| compound | space group | system | method | ionization potential (IP) [eV] |
|---|---|---|---|---|
| lanthanum tantalate | C2/m | (110) slab, 7.7 Å film | GGA-PBEsol | 6.20 |
| cotunnite-type calcium hydride | Pnma | (010) slab, 5.3 Å film | LDA | 4.71 |
| Sn2H | - | nanosheet | PBE+D3(BJ) | 4.57 |
| TaVO5 | P21/m | (010) slab, 9.3 Å film | PBEsol+U | 6.10 |
| wurtzite CuCl | P63mc | (11-20) surface, 7.5 Å film | PBE+D3(BJ) | 5.28 |
| ZnSnAsP | Cc | (010) slab, 8.1 Å film | r2SCAN+rVV10 | 5.25 |
| diamond (carbon) | - | (111) slab, 6.2 Å film, hydrogen-capped | r²SCAN | 3.90 |
| InCl | Cmcm | (001) surface, 13.4 Å film | GGA-PBEsol | 4.87 |